hybrid DFT (HSE06) predicts that the Ga_Si-Ga_Si complex in diamond cubic elemental silicon (charge -1, spin 1/2, about D3d symmetry, nucleus: Si with 4 Si at 2.36 Å, 6.54 Å from the atom with the most spin, mean of 6 alike) (remark: the isotropic part lacks core polarization) has an eigenvalue of A(²⁹Si) closest to zero of 0.07 MHz, a median-magnitude eigenvalue of A(²⁹Si) of 0.07 MHz and a largest-magnitude principal component of A(²⁹Si) of -0.97 MHz.